First-principles data

Within DFT (r2SCAN), Fe_Ga–Li_i in wurtzite gallium mononitride (defect charge 0, Cs point symmetry) is found to have a mean Li–N distance (defect Li to 2 N neighbours) of 1.880 Å and a total spin moment m_spin of 4 μ_B.